{"compound": "amorphous Ga-Zn mixed oxide with a molar Ga-to-Zn ratio of 2:1", "system": "Ga atom (with a share of the trapped electrons; neighbours O at 1.90, 1.90 and 1.92 Å; nearest metal Ga at 2.46 Å; 3.9 Å from the defect) at an O vacancy holding one H (charge -1; as H on metal; the missing O was bonded to 2 Ga and 1 Zn; nearest metals Ga at 1.6 Å, Zn at 1.8 Å, Ga at 3.1 Å, Zn at 3.4 Å and Ga at 3.5 Å)", "method": "r2SCAN", "remark": "not checked against measurements; a learned potential made the glass; metals trap two of the electrons; without the cell's charged background, about 0.2 eV higher per unit of positive charge; with the core hole its sign may differ", "initial-state Ga 1s binding-energy shift (relative to its element's mean in the defect-free film) [eV]": -0.14, "initial-state Ga 1s binding-energy shift (relative to the same atom without the defect) [eV]": 0.02}
{"compound": "a-InGaZnO (In:Ga:Zn = 3:2:1)", "system": "O atom (bonded to 3 In and 1 Zn at 2.11 to 2.37 Å), non-defective cell, melt-quench realization 4", "method": "LAK on r2SCAN geometries", "remark": "such values missed their lab check; a learned potential made the glass", "quadrupole coupling C_Q of ¹⁷O [MHz]": 5.02}
{"compound": "4H-SiC", "system": "iridium dopant on a silicon site, 4H polytype, charge 0, spin 1/2, on the hexagonal site of Si, about Cs symmetry, nucleus: Ir with 4 C at 1.99 to 2.05 Å, part of the defect and with the most spin", "method": "HSE06", "net spin on the atom (in its Voronoi cell) [electrons]": 0.396, "net s spin on the atom (in its PAW sphere) [electrons]": 0.016, "net p spin on the atom (in its PAW sphere) [electrons]": 0.022, "net d spin on the atom (in its PAW sphere) [electrons]": 0.281}
{"compound": "(101) surface of α-cristobalite SiO2 with 4.9 Q³ silanols per nm²", "system": "reaction Zr-O-H* + TiCl4 → Zr-O-TiCl3* + HCl (next cycle's ligand exchange; following O-H* + ZrCl4 → O-ZrCl3* + HCl and then O-ZrCl3* + H2O → O-ZrCl2(OH)* + HCl and then O-ZrCl2(OH)* + H2O → O-ZrCl(OH)2* + HCl and then O-ZrCl(OH)2* + H2O → O-Zr(OH)3* + HCl; the grafted Zr is bonded to one O and one OH of the surface), in-plane supercell area of 1.63 nm²", "method": "r2SCAN+rVV10", "remark": "other bonds change too", "change in the cell's outward dipole (at the transition state, from the surface before the step) [e Å]": -0.70, "highest occupied level of the slab (after the step, with any gaseous product gone, relative to vacuum) [eV]": -7.69, "lowest unoccupied level of the slab (after the step, with any gaseous product gone, relative to vacuum) [eV]": -4.16, "change in the cell's outward dipole (after the step, with any gaseous product gone, from the surface before the step) [e Å]": -0.55}